First-principles data

r2SCAN gives F diffusion along the Σ17 (530)[001] symmetric tilt grain boundary in bcc Mo (remark: this method missed its lab check) a segregation energy from its most stable site in bulk Mo (negative if bound) of -2.38 eV.